First-principles data

When CH$_3$OH* → CH$_3$O* + H* on Cp-precovered Ru(10$\bar{1}$5) (1.8 Cp/nm²) (surface cell area 1.69 nm²) is calculated with harmonic transition-state theory on r2SCAN+rVV10//rev-vdW-DF2 (remark: the same calculation in rev-vdW-DF2 missed its lab check on clean surfaces' barriers), the log10 k$_{fwd}$ (s⁻¹) at 200 °C is 8.3, the log10 k$_{fwd}$ (s⁻¹) at 300 °C is 9.1, the log10 k$_{fwd}$ (s⁻¹) at 400 °C is 9.7 and the lg(k$_{rev}$/s⁻¹) at 300 °C, site-normalised, unit coverages is -0.6.
We ran harmonic transition-state theory on r2SCAN+rVV10//rev-vdW-DF2 on the reaction Rh(C2H4)2(acac)* → Rh(CH3C(O)CHC(CH2)O)(C2H4)2* + H* on Rh(111) precovered with 5.7 NH per nm² (1.57 nm² cell, acac: acetylacetonate) (remark: the same calculation in rev-vdW-DF2 missed its lab check on clean surfaces' barriers; the barrier may be far too high, as the path may not begin at the reactant's lowest pose; the slab's lower magnetic state isn't used; may be too fast, as any rise to the separated fragments isn't counted) and found that its log10 k$_{fwd}$ (s⁻¹) at 200 °C is 5.7, its log10 k$_{fwd}$ (s⁻¹) at 300 °C is 6.6 and its log10 k$_{fwd}$ (s⁻¹) at 400 °C is 7.2.
When the elementary step CH$_2$C(O)CCHC* + O* → CHC(O)CCHC* + OH* on Ir(100) is calculated with harmonic transition-state theory on RPBE//rev-vdW-DF2 (remark: a lower path, on which other bonds change too, may exist), the log10 of the forward rate constant in site⁻¹ s⁻¹ at 200 °C and unit coverages is 4.5, the log10 of the forward rate constant in site⁻¹ s⁻¹ at 300 °C and unit coverages is 6.1, the log10 of the forward rate constant in site⁻¹ s⁻¹ at 400 °C and unit coverages is 7.2 and the lg(k$_{rev}$/s⁻¹) at 300 °C, site-normalised, unit coverages is 0.6.
We ran harmonic transition-state theory on r2SCAN+rVV10//rev-vdW-DF2 on the loss of one H atom from adsorbed (CH$_3$)$_3$CNH$_2$ to the Mo(110) surface, leaving CH$_3$C(CH$_2$)(CH$_3$)NH$_2$* and H*, at an iodine precoverage of 5.3 atoms per nm² (surface cell area 1.12 nm²) (remark: the same calculation in rev-vdW-DF2 missed its lab check on clean surfaces' barriers; may be too fast, as any rise to the separated fragments isn't counted) and found that its log10 k$_{fwd}$ (s⁻¹) at 200 °C is 3.8, its log10 k$_{fwd}$ (s⁻¹) at 300 °C is 5.3 and its log10 k$_{fwd}$ (s⁻¹) at 400 °C is 6.3.